Computed values

Crystal, Space group, Method, Result
SrPdCu, P-6m2, r²SCAN, σ_abs/V for a small spherical nanoparticle in water at λ = 400–700 nm 20 μm²/μm³; σ_abs/V for a small spherical nanoparticle in water at λ = 700–1350 nm 9.0 μm²/μm³
AgCu2F6, P21/c, HSE06, computed VBM–CBM gap 2.8 eV